Calculations on Zn substituting for Si in 4H-silicon carbide (4H polytype, charge 0, spin 1, on the hexagonal site of Si, about Cs symmetry, nucleus: C with 4 Si at 1.89 to 1.90 Å, 2.95 Å from the atom with the most spin) with hybrid DFT (HSE06) yield a smallest-magnitude principal value of the ¹³C hyperfine tensor of 3.38 MHz, a ¹³C hyperfine principal value A2 (intermediate in magnitude) of 3.44 MHz, a largest-magnitude principal component of the carbon-13 HFC tensor of 11.8 MHz and a core-polarization correction to the ¹³C Fermi-contact hyperfine coupling of -2.94 MHz.
Calculations on MoCl5 adsorbed on a full inhibitor layer of acetylacetone (enol) (bound by Hacac + OH* → C5H7O2* + H2O; 2.8 per nm²), less one molecule per cell, on Cu2O(100) with 5.6 bridging OH/nm² (model of native copper oxide) (1.43 nm² surface unit cell, gas-phase pressure of 10 Pa) with transition-state theory on optB88-vdW//r2SCAN+rVV10 (remark: not checked against measurements; with estimated vibrations) yield a log10 θ_mol,eq (fractional, non-reactive) at 400 °C of 0.0.
Calculations on C substituting for O in B4 zinc(II) oxide (neutral defect with 2 unpaired electrons, concentration 1 × 10²⁰ cm⁻³) with r2SCAN + T-matrix and Boltzmann transport (remark: this method missed its lab check; leaves out scattering by the defect's spin or reorientation; the change in the bonds probably reaches beyond the atoms calculated; the longest shear waves are probably too slow) yield an average inverse relaxation time for phonon-defect scattering at 0.5 THz (force-constant change ΔK only) of 0.18 ns⁻¹ and an average inverse relaxation time for phonon-defect scattering at 1 THz (force-constant change ΔK only) of 1.9 ns⁻¹.
With ωB97X-D3(BJ), we obtain for gaseous WOCl4(NCMe)⁺ (doublet, cation of: (acetonitrile)tetrachlorooxotungsten) an energy of zero-point vibrations of 1.541 eV.
Calculations on RhCl(PF3)* dissociation into RhCl* and PF3* on I-precovered Rh(111) (4.0 I/nm²) (1.01 nm² surface supercell) with harmonic transition-state theory on rev-vdW-DF2 (remark: this method missed its lab check on clean surfaces' barriers; the barrier may be too high, as the path starts above the reactants' lowest state) yield a log10 of the rate constant of the forward reaction in s⁻¹ at 200 °C of 0.2, a log10 of the rate constant of the forward reaction in s⁻¹ at 300 °C of 2.3, a log10 of the rate constant of the forward reaction in s⁻¹ at 400 °C of 3.7 and a log10 of the backward rate constant in site⁻¹ s⁻¹ at 300 °C and unit coverages of 0.9.
Calculations on Hf0.5Zr0.5O2:Sc (Pca2₁, 6.25% cation-site substitution, 1.56% of O sites vacant for charge balance) (epitaxial constraint: polar phase (111), biaxial strain -3%, orientation of lowest energy for this phase, 1 SQS, Hf15Zr15Sc2O63) with r2SCAN+rVV10 yield an average effective coordination number of O of 3.4 and an average length of bonds to O of 2.113 Å.
Calculations on SiCl2F adsorbed on Si-terminated ZrSi2(021) (axes c < a < b) with optB88-vdW//rev-vdW-DF2 (remark: the same calculation in rev-vdW-DF2 missed its lab check) yield an E_f (vs. HF(g), SiH4(g), HCl(g), H2(g)) of -4.03 eV.
Calculations on NH3 adsorbed on clean (110) surface of molybdenum (1.12 nm² surface unit cell) with transition-state theory on optB88-vdW//r2SCAN+rVV10 (remark: not checked against measurements) yield an Arrhenius activation energy for molecular desorption (250 °C) of 0.99 eV, a log10 of the rate coefficient for molecular desorption in s⁻¹ at 150 °C of 3.3, a log10 of the rate coefficient for molecular desorption in s⁻¹ at 250 °C of 5.6, a log10 of the rate coefficient for molecular desorption in s⁻¹ at 350 °C of 7.1 and a log10 of the rate coefficient for molecular desorption in s⁻¹ at 450 °C of 8.2.
Calculations on the complex formed by a substitutional Al atom and a substitutional B atom in C (carbon) [Fd-3m, cubic] (ground-state structure at each charge state q) with hybrid DFT (HSE06) yield a relaxation volume in charge state +1 with the Fermi level at the valence band maximum of 10.4 Å3, a relaxation volume (charge state +1, electron reservoir at the CBM) of 11.2 Å3, a minimum dE_f/dε over defect orientations for biaxial tensile strain in the (001) plane, q = +1, EF at the VBM of -582 meV/%, a (dE_f/dε_∥)_max over orientations, (001) biaxial strain, tension positive, q = +1, EF = E_VBM of -512 meV/%, a strain derivative of the defect formation energy for uniaxial stress along [110] (tensile strain positive), charge state +1, EF at the VBM, minimum over defect orientations of -358 meV/% and a maximum strain derivative of the defect formation energy over orientations, uniaxial tension along [110], charge state +1, Fermi level at the VBM of -219 meV/%.
With DFT (r2SCAN), we obtain for interstitial O in fcc elemental silver (in the lowest-energy configuration along its migration path) (remark: a doubtful electronic state; the same calculation in PBEsol missed its lab check) an elastic dipole P, with Pij = P δij (positive for expansion of the host) of 8.6 eV.
With DFT (r2SCAN), we obtain for a Ga atom (bonded to 4 O; 3.84 Å from the defect) at an O vacancy (charge 0; the missing O was bonded to 1 In and 2 Ga; nearest metals Ga at 1.7 Å, Ga at 1.7 Å, In at 2.5 Å, In at 2.9 Å and Ga at 3.2 Å) in amorphous In-Ga oxide (In:Ga = 1:1) (remark: not checked against measurements; a learned potential made the glass; with the core hole its sign may differ) a Ga 1s XPS binding energy shift (initial-state approximation) referenced to the mean of all Ga sites in the defect-free film of 0.21 eV and an initial-state gallium 1s core-electron binding energy minus that of the same atom without the defect of -0.24 eV.
With B2GP-PLYP-D3(BJ)//ωB97X-D3(BJ), we obtain for the reaction MoO2(OH)(g) + e⁻ → MoO2(g) + OH⁺(g) + 2e⁻ (remark: not checked against measurements) a thermochemical onset at 0 K of 17.84 eV.